Calculated properties

RPBE gives Sb at the Σ5 (310)/[001] symmetric tilt GB in body-centred cubic Mo (0.78 nm² per solute atom) (remark: the same calculation in r2SCAN missed its lab check) an E_seg at the most favorable segregation site, relative to a substitutional site in bulk Mo (negative if bound) of -0.83 eV.